DFT results

PBEsol run on AuGaSe2 [Pna21], (010) surface plane, 4.3 Å thick finished: EA = 4.01 eV
LDA run on ScSH [P-6m2], (11-20) surface plane, 8.7 Å thick finished: EA = 3.95 eV
LDA run on tungsten diselenide (WSe2), sheet finished: EA = 3.89 eV
HSE06 run on Al2NP [R3m], (11-20) surface plane, 8.7 Å thick finished: EA = 3.92 eV
r2SCAN run on Cd2HgS2Te [Imm2], (100) surface plane, 12.9 Å thick finished: EA = 4.29 eV
r2SCAN+rVV10 run on MnPd2O6 [P-31m], sheet, thickness 1 layer finished: EA = 6.37 eV
r2SCAN run on CsVCl6 [C2/m], (010) surface plane, 17.2 Å thick finished: EA = 6.40 eV
PBEsol run on Cs2MnCl6 [Fm-3m], (110) surface plane, 10.7 Å thick finished: EA = 5.35 eV
HISS run on InGaSeTe [P3m1], sheet, thickness 1 layer (remark: doubtful) finished: EA = 4.52 eV
HISS+SOC run on Sr2SnI6 [C2/m], sheet, N = 2 layers finished: EA = 3.57 eV
r2SCAN run on ordered SrS0.2Se0.8 [I4/mmm], (100) surface plane, 8.7 Å thick finished: EA = 1.86 eV
r2SCAN run on Sr4PbSe5 [I4/m], (100) surface plane, 14.7 Å thick finished: EA = 2.17 eV
r2SCAN run on pyrite-type palladium pernitride, (110) surface plane, 3.4 Å thick finished: EA = 4.62 eV
LDA run on magnesium sulphide (MgS) [P42/mnm], (100) surface plane, 10.2 Å thick finished: EA = 3.24 eV
r2SCAN+SOC run on NaLiZnTe2 [P3m1], (11-20) surface plane, 8.8 Å thick finished: EA = 2.89 eV
r2SCAN+D3(BJ)-ATM run on B2NP [Pmn21], (100) surface plane, 12.9 Å thick finished: EA = 3.81 eV
WC run on KAuCl2 [C2/m], (100) surface plane, 12.2 Å thick finished: EA = 2.72 eV
PBEsol+D3 run on In3Al2As4Sb [Imm2], (010) surface plane, 8.5 Å thick finished: EA = 3.92 eV
HSEsol run on magnesium cyanamide (MgCN2) [P63/mmc], (11-20) surface plane, 4.9 Å thick finished: EA = 1.82 eV
r2SCAN run on Cd2Zn2S3Te [R3m], (11-20) surface plane, 6.1 Å thick finished: EA = 3.69 eV
r2SCAN run on CsCdAs [P4/nmm], (100) surface plane, 9.2 Å thick finished: EA = 2.18 eV
HSE12s run on SnN2 [Pa-3], (001) surface, 10.2 Å film finished: EA = 3.34 eV
HISS run on Mo2SSe2Te, sheet (remark: doubtful) finished: EA = 3.57 eV
LDA run on Pb2SO4F2 [C2/c], (001) surface plane, 8.2 Å thick finished: EA = 2.36 eV